Calculated properties

Q: What does r2SCAN give for Pd at the Σ11 (113)[1-10] symmetric tilt grain boundary in fcc Ir (one solute atom per 0.86 nm²) (remark: not checked against measurements)?
A: The solute energy at the most stable free-surface site on either side of the fracture, relative to substitutional solution in bulk Ir (negative = segregates) is -0.99 eV.